Compound & Case & Functional & Remark & Result \\
\hline
dimerized Ge(100)-(2×1) with one terminal Ge-H bond per dimer atom & etch step Br2(g) → Br (on a further H) + Br (on the site's own Ge and its neighbour Ge), with the surface's Ge-Ge (the named bond) and Ge-H parted, which frees HBr (the first reaction of Br2 near the Ge-Ge dimer bond of (*Ge)2(*GeH)GeBr), simulation box with 1.28 nm² in-plane area & RPBE//r2SCAN+rVV10 & r2SCAN+rVV10 missed its lab check on barriers; another bond may react more easily & activation barrier (from the adsorbed state) 0.51 eV; transition-state energy (relative to the separated reactants) 0.48 eV; reverse barrier 1.10 eV \\
bare monoclinic-phase HfO2 (-111) substrate & Ti atom (in Cl3Ti; bonded to 3 Cl, and to 2 O of the surface) of the adsorbed product of the step TiCl3* → TiCl2* + Cl* (earlier: TiCl4 dissociates at its bond to Cl), coverage 0.76 × 10¹⁴ cm⁻² & r2SCAN ΔSCF on r2SCAN+rVV10 geometries & not checked against measurements; the product may have lower forms; less sure for a transition metal in a compound & initial-state part of the Ti 2p3/2 shift (relative to Ti bonded to 4 Cl in gaseous TiCl4) -0.57 eV \\